DFT results

When molybdenum digermanide (No. 180) is calculated with HSE06, the frequency of the lowest Γ-point optical mode (negative values denote imaginary frequencies) is 130.1 cm^-1.
We ran r2SCAN on SnCaKRbO4 (No. 10) and found that its frequency of the lowest Γ-point optical mode (negative values denote imaginary frequencies) is 76.78 cm^-1, its mean electronic dielectric constant ε∞ is 3.409 and its long-wavelength refractive index n∞ averaged over polarisation directions is 1.847.
We ran r2SCAN on NaCaAt3 (P63/mmc) (at 3 GPa) and found that its frequency of the lowest Γ-point optical mode (negative values denote imaginary frequencies) is -70.73 cm^-1, its mean electronic dielectric constant ε∞ is 4.190, its long-wavelength refractive index n∞ averaged over polarisation directions is 2.047 and its birefringence (ne − no) is -0.060.
When SnAu2Ba (No. 166) is calculated with SevenNet-0 (machine-learned potential), the frequency of the lowest Γ-point optical mode (negative values denote imaginary frequencies) is 50.11 cm^-1.
We ran SevenNet-l3i5 (machine-learned potential) on BiAgOTe (No. 129) (+0.75% shear strain between [001] and [110]) and found that its frequency of the lowest Γ-point optical mode (negative values denote imaginary frequencies) is 20.28 cm^-1.
When InGeSbTe3 (P3m1) is calculated with PBEsol, the frequency of the lowest Γ-point optical mode (negative values denote imaginary frequencies) is 49.59 cm^-1.
We ran PBEsol on CuZnIn (F-43m) (on the lattice of PtZnIn) and found that its frequency of the lowest Γ-point optical mode (negative values denote imaginary frequencies) is 103.7 cm^-1, its electron-phonon coupling constant λ is 0.480 and its mean free path le of conduction electrons at 300 K is 12.81 nm.
When GeSi3O8 (No. 47) is calculated with PBEsol, the frequency of the lowest Γ-point optical mode (negative values denote imaginary frequencies) is 191.8 cm^-1, the orientation-averaged phonon thermal conductivity at 300 K is 46.76 W/m-K and the isotropic average of the lattice thermal conductivity tensor at 300 K in the absence of isotopic disorder is 48.48 W/m-K.
When Al3CuPt2 (No. 164) is calculated with MACE-MPA-0 (machine-learned potential), the frequency of the lowest Γ-point optical mode (negative values denote imaginary frequencies) is 48.05 cm^-1.
We ran MACE-MPA-0+D3(BJ) (machine-learned potential) on Ba3NiO4 (R-3c) (+2.4% uniaxial strain along [11-20], other dimensions held) and found that its frequency of the lowest Γ-point optical mode (negative values denote imaginary frequencies) is 52.30 cm^-1.
When pyrite-type magnesium peroxide (-1.5% uniaxial strain along [001]) is calculated with PBEsol, the frequency of the lowest Γ-point optical mode (negative values denote imaginary frequencies) is 215.0 cm^-1.
We ran r2SCAN on Ru3LuB (No. 221) and found that its frequency of the lowest Γ-point optical mode (negative values denote imaginary frequencies) is -50.81 cm^-1.
We ran r2SCAN on Mg2STe (No. 156) and found that its frequency of the lowest Γ-point optical mode (negative values denote imaginary frequencies) is 66.79 cm^-1, its orientation-averaged phonon thermal conductivity at 300 K is 11.71 W/m-K, its phonon thermal conductivity κph in the plane normal to c at 300 K is 12.81 W/m-K, its lattice thermal conductivity in the c direction at 300 K is 9.490 W/m-K and its isotropic average of the lattice thermal conductivity tensor at 300 K in the absence of isotopic disorder is 12.40 W/m-K.
We ran CHGNet 0.3.0 (machine-learned potential) on molybdenum triboride (No. 166) (+1.6% biaxial strain in the (0001) plane) and found that its frequency of the lowest Γ-point optical mode (negative values denote imaginary frequencies) is 159.8 cm^-1.
We ran r2SCAN on Pd3Nb2 (No. 71) (+1.5% uniaxial strain along [010]) and found that its frequency of the lowest Γ-point optical mode (negative values denote imaginary frequencies) is 83.30 cm^-1.
We ran r2SCAN on Ir2C (No. 58) and found that its frequency of the lowest Γ-point optical mode (negative values denote imaginary frequencies) is 76.21 cm^-1.